DFT results

| crystal | symmetry | method | V/N [Å3/atom] |
|---|---|---|---|
| LiHoCdP2 | P2/m | DFT-r2SCAN | 20.1 |
| orthorhombic MgCd<sub>2</sub>FeSn<sub>2</sub>O<sub>8</sub> | P222<sub>1</sub> | r²SCAN+U | 12.8 |